Simulation summary

formula & symmetry & method & formation energy per atom [eV/atom] \\
\hline
Zr$_{8}$CuNiGa$_{2}$ & P422 & r²SCAN+rVV10 & -0.35 \\